Calculations on Ag incorporated on the Pb sublattice (Ag_Pb) in NaAuPbTe2 in P-1 (1-in-6 replacement) with TM (remark: doubtful: it includes the strain energy of another functional's geometry) yield an energy of substitution of 1.55 eV.